First-principles data

Formula; Space group; Functional; Result
monoclinic In2 S6 Ti1 Zr2; C2/m, no. 12; r2SCAN meta-GGA; "In 5s orbital occupancy per atom 1.7; occupied In 5s band center relative to the Fermi level -4.14 eV; In 5p orbital occupancy per atom 1.0; Zr 4d orbital occupancy per atom 2.7; Ti 3d orbital occupancy per atom 2.7; occupied Ti 3d band center relative to the Fermi level -2.64 eV"
monoclinic F12 Mo3 Rb2 Tl1; C2/m, no. 12; r2SCAN+U; "Rb 4p orbital occupancy per atom 6.0; occupied Rb 4p band center relative to the valence band maximum -9.71 eV; Tl 6s orbital occupancy per atom 1.9; occupied Tl 6s band center relative to the valence band maximum -3.08 eV; Tl 6p orbital occupancy per atom 0.4; occupied Tl 6p band center relative to the valence band maximum -4.38 eV"
VFe2Pd6; C2/m; r2SCAN meta-GGA; "V 3d orbital occupancy per atom 3.7; occupied V 3d band center relative to the Fermi level -2.03 eV; Fe 3d orbital occupancy per atom 6.4; occupied Fe 3d band center relative to the Fermi level -3.66 eV; Pd 4d orbital occupancy per atom 9.3; occupied Pd 4d band center relative to the Fermi level -3.20 eV"
Cs2PbIBrCl2; I4mm; r2SCAN+rVV10; "Cs 5p orbital occupancy per atom 6.0; occupied Cs 5p band center relative to the valence band maximum -7.63 eV; Pb 6s orbital occupancy per atom 1.9; occupied Pb 6s band center relative to the valence band maximum -6.59 eV; Pb 6p orbital occupancy per atom 1.4; I 5p orbital occupancy per atom 5.6"
tetragonal Ru1 Sn1 Y1; P4/nmm, no. 129; r2SCAN meta-GGA; "Sn 5p orbital occupancy per atom 2.9; occupied Sn 5p band center relative to the Fermi level -2.80 eV"
Ag4ZnF7; C2/m; r2SCAN meta-GGA; "Ag 4d orbital occupancy per atom 9.7; occupied Ag 4d band center relative to the Fermi level -1.73 eV; Zn 3d orbital occupancy per atom 9.9; occupied Zn 3d band center relative to the Fermi level -3.91 eV; F 2p orbital occupancy per atom 5.7; occupied F 2p band center relative to the Fermi level -3.74 eV"
orthorhombic Dy1 Ga1 Ni1; Pnma, no. 62; r2SCAN meta-GGA; "Ga 4p orbital occupancy per atom 2.4; occupied Ga 4p band center relative to the Fermi level -2.45 eV"
cubic Cr4 Cu1 In1 Te8; F-43m, no. 216; r2SCAN+rVV10; "Cu 3d orbital occupancy per atom 9.8; occupied Cu 3d band center relative to the Fermi level -2.34 eV; In 5s orbital occupancy per atom 1.1; occupied In 5s band center relative to the Fermi level -6.94 eV; In 5p orbital occupancy per atom 1.8; Cr 3d orbital occupancy per atom 4.8"
famatinite-type Cu3SbSe4; -; r2SCAN meta-GGA; "Cu 3d orbital occupancy per atom 9.7; occupied Cu 3d band center relative to the Fermi level -2.31 eV; Sb 5s orbital occupancy per atom 1.7; occupied Sb 5s band center relative to the Fermi level -10.34 eV; Sb 5p orbital occupancy per atom 2.6; Se 4p orbital occupancy per atom 4.7"
Ca2Mg5Ag4; Fmmm; r2SCAN meta-GGA; "Ag 4d orbital occupancy per atom 9.9; occupied Ag 4d band center relative to the Fermi level -5.14 eV"
LaMg3Pd2; P6/mmm; r2SCAN meta-GGA; "La 5d orbital occupancy per atom 2.4; occupied La 5d band center relative to the Fermi level -1.64 eV; La 4f orbital occupancy per atom 0.1; occupied La 4f band center relative to the Fermi level -1.86 eV; Pd 4d orbital occupancy per atom 9.6; occupied Pd 4d band center relative to the Fermi level -3.08 eV"
triclinic C11H16ClNO3; P-1, no. 2; r2SCAN+rVV10; "C 2p orbital occupancy per atom 2.7; occupied C 2p band center relative to the valence band maximum -5.21 eV; H 1s orbital occupancy per atom 0.6; occupied H 1s band center relative to the valence band maximum -6.07 eV; O 2p orbital occupancy per atom 4.9; occupied O 2p band center relative to the valence band maximum -4.77 eV"
pyrochlore lanthanum dititanate; -; r2SCAN meta-GGA; "La 5d orbital occupancy per atom 1.1; occupied La 5d band center relative to the valence band maximum -2.65 eV; La 4f orbital occupancy per atom 0.2; occupied La 4f band center relative to the valence band maximum -1.61 eV; Ti 3d orbital occupancy per atom 1.9; occupied Ti 3d band center relative to the valence band maximum -2.74 eV"
trigonal F6 Na1 Ru1 Tl1; P312, no. 149; r2SCAN meta-GGA; "F 2p orbital occupancy per atom 5.6; occupied F 2p band center relative to the valence band maximum -4.86 eV"
orthorhombic K2 O4 Sn1 Ti1; Pmmn, no. 59; r2SCAN meta-GGA; "Sn 5p orbital occupancy per atom 1.2; occupied Sn 5p band center relative to the valence band maximum -2.96 eV; O 2p orbital occupancy per atom 5.0; occupied O 2p band center relative to the valence band maximum -2.72 eV"
tetragonal Mn1 Zn1; P4/nmm, no. 129; r2SCAN meta-GGA; "Mn 3d orbital occupancy per atom 5.7; occupied Mn 3d band center relative to the Fermi level -3.26 eV; Zn 3d orbital occupancy per atom 10; occupied Zn 3d band center relative to the Fermi level -7.74 eV"